Computed values

Compound, Space group, Functional, Nearest neighbours (Ni–F) [Å], Nearest neighbours (Hg–F) [Å], Nearest neighbours (Rb–F) [Å]
Rb3Hg2NiF9, "P-3m1, trigonal", r²SCAN+U, 2.01, 2.27, 3.08